Simulation summary

- cubic BiPdS (space group #198): r²SCAN G 33 GPa, elastic modulus 88 GPa
- tetragonal ordered In0.75Ga0.25P (space group #121): r²SCAN G 39 GPa, elastic modulus 99 GPa
- Ba3V2O3S4 (space group P63): r2SCAN+rVV10 G 21 GPa, elastic modulus 56 GPa
- orthorhombic VMoB2 (space group #38): r²SCAN G 224 GPa, elastic modulus 542 GPa
- monoclinic La3Cu2 (space group #12): r²SCAN G 11 GPa, elastic modulus 31 GPa
- triclinic SrRhF6 (space group #2): r²SCAN G 28 GPa, elastic modulus 71 GPa
- trigonal HfMn3 (space group #156): r²SCAN G 83 GPa, elastic modulus 187 GPa
- Sr6In2N (space group P-1): r²SCAN G 16 GPa, elastic modulus 40 GPa
- monoclinic Ni5Os2 (space group #15): r²SCAN G 110 GPa, elastic modulus 293 GPa
- monoclinic Dy2MgTiO6 (space group #14): GGA-PBEsol G 94 GPa, elastic modulus 240 GPa
- Sc2InS (space group R-3m): r²SCAN G 46 GPa, elastic modulus 117 GPa
- tetragonal Y3GeN (space group #127): GGA-PBEsol G 50 GPa, elastic modulus 129 GPa